Computed values

r2SCAN+rVV10 gives InMe3 adsorbed on bare Ge(100), with buckled dimers (p(2×2)) (coverage 0.78 per nm², reacted: split into InC2H6 (on Ge) and CH3 (on Ge), 1 In-C bond opened) a d_min(In_ads-Ge_surf) of 2.60 Å and a d_min(C_ads-Ge_surf) of 1.97 Å.